Calculated properties

[OFR2] Zr2WSi2 (P4/mbm): electronic DOS in a window of about ±0.4 eV centered on the Fermi energy = 0.370 states/eV per atom
[HSE06] In2 Pd1 Sc1 (001) surface (No. 63), 10.9 Å film: theoretical energy band gap = 0.00 eV
[HSE06] As4 Ga2 In3 Sb1 (11-20) surface (No. 160), 8.5 Å film: ionization potential (IP) = 5.23 eV
[SOGGA] Hf2Pt3Ni3 (P63/mmc), Ti substituting for Hf (site 2 of 2), 1 in 12: substitutional energy = 0.59 eV
[HSE06] K2 Te5 (No. 12), Sb on the Te site (4-fold site), 1 in 20 (remark: doubtful: the moment doesn't fit the electron count, so bands are partly filled on this k-mesh): theoretical max. energy gap near E_F = 0.741 eV, theoretical E_gap (HOMO-LUMO) = 0.000 eV, net spin magnetisation per cell = 0.750 μB, maximum local spin moment = 0.165 μB
[HSE06] As3 B5 P1 Sb1 (11-20) surface (No. 160), 3.4 Å film: CBM depth below vacuum = 3.89 eV
[PBEsol] CaZr4Zn5 (P4/mmm), (110) surface, 7.1 Å film: workfunction = 3.91 eV
[SOGGA11] Cu2 La1 Mg6 (No. 123), neutral Mg on the La site, 72-atom cell, from the pure elements (remark: doubtful: it includes the strain energy of another functional's geometry): energy of formation = 0.85 eV
[r²SCAN] Ca3RuO6 (R-3), neutral Cu interstitial, 40-atom cell: theoretical max. energy gap near E_F = 0.385 eV, theoretical E_gap (HOMO-LUMO) = 0.000 eV
[r²SCAN] Ga1 Rh2 V1 (No. 139): cell volume per atom = 13.6 Å^3/atom
[HSE06] lutetium tantalate (110) surface (No. 12), 11.3 Å film: CBM depth below vacuum = 1.82 eV
[WC] Al1 As1 Ga3 P3 (No. 25): theoretical E_g^dir = 1.455 eV
[mTASK] fergusonite LuNbO4 (C2/c), Mn substituting for Nb, 1 in 4: net spin magnetisation per cell = 2 μB, maximum local spin moment = 2.085 μB
[AM05] Co5 Nb1 (No. 216), Ta on the Nb site, 1 in 4: electronic DOS in a window of about ±0.4 eV centered on the Fermi energy = 1.456 states/eV per atom, spin polarisation in the vicinity of the Fermi level = -61.37 %, net spin magnetisation per cell = 23.19 μB, maximum local spin moment = 1.572 μB
[r²SCAN+SOC] F6 Ga1 Pd1 (010) surface (No. 2), 3.7 Å film (remark: doubtful: it includes the strain energy of another functional's geometry): E_surf = 0.53 J/m²
[r²SCAN+D3(BJ)] As2 Ga2 In5 P5 (No. 8), Sn on the Ga site (next to 4 P), 1 in 6 (remark: doubtful): substitutional energy = 1.10 eV
[LDA] polonium (311) surface (No. 221), 8.0 Å film: theoretical energy band gap = 0.00 eV; vs measured: bulk Po (Pm-3m): band gap 0 eV (metallic, no gap)
[r²SCAN] VPd3 (Pm-3m), Ag substituting for V, 1 in 8: electronic DOS in a window of about ±0.4 eV centered on the Fermi energy = 0.896 states/eV per atom, spin polarisation in the vicinity of the Fermi level = 45.91 %, maximum local spin moment = 1.771 μB
[MACE-MPA-0 (machine-learned potential)] Ni1 Pt2 Zn1 (100) surface (No. 139), 3.9 Å film: E_surf = 1.66 J/m²
[PBEsol] Al1 N1 O2 Zn2 (No. 36): m_e* = 0.25 m0
[vdW-DF2] NbS2 (Cm): electronic DOS in a window of about ±0.4 eV centered on the Fermi energy = 0.754 states/eV per atom
[HSE06] ordered Li2S0.5Se0.5 (No. 123), N on the S site, 1 in 4: theoretical E_gap (HOMO-LUMO) = 1.551 eV, net spin magnetisation per cell = 1 μB, maximum local spin moment = 0.555 μB
[HSE06] La2Cu4P3 (I-4m2): theoretical energy band gap = 0.00 eV
[r²SCAN+D3(BJ)] Au2 Ga1 Sn2 (No. 36), In on the Ga site, 1 in 6: substitutional energy = 0.06 eV
[PET-OMAD-S (machine-learned potential)] Al1 Ti2 W1 (110) surface (No. 225), 4.5 Å film: E_surf = 2.14 J/m²
[SevenNet-l3i5 (machine-learned potential)] manganese ditelluride (001) surface (No. 205), 12.6 Å film: E_surf = 0.30 J/m²
[r²SCAN] Ga1 Ir4 Mg1 Zn2 (No. 123): a-axis lattice constant = 4.272 Å, cell length c = 6.064 Å
[r²SCAN] Bi2 O6 Pd1 Sr1 (No. 146), Si on the Bi site (site 2 of 2), 1 in 8: net spin magnetisation per cell = 1 μB, maximum local spin moment = 0.194 μB
[LDA] P1 Se4 Y1 (No. 2), Cl on the Se site (site 1 of 4), 1 in 16: net spin magnetisation per cell = 1 μB, maximum local spin moment = 0.333 μB
[PBEsol] Ru1 Si1 U1 (No. 62), Lu on the U site, 1 in 8: spin polarisation in the vicinity of the Fermi level = 21.28 %, net spin magnetisation per cell = 6.912 μB, maximum local spin moment = 1.228 μB
[PET-OMat-S (machine-learned potential)] WAl12 (Im-3), Li substituting for Al, 1 in 48: substitutional energy = 0.34 eV
[r²SCAN] B2 Ga2 In1 P5 (11-20) surface (No. 160), 3.6 Å film: E_surf = 0.39 J/m²